Computed values

1. cubic PtRu [No. 221]: MS2 atomic volume 14.5 Å³/atom
2. MgAlInS2Te2 [C2], on the lattice of CdAlInS2Te2: PBEsol+D3(BJ) computed direct band gap 1.547 eV